DFT results

Task: estimate the HSE06@PBE result for KLaHf$_2$O$_6$ (space group Amm2).
Answer: calculated band gap 5.57 eV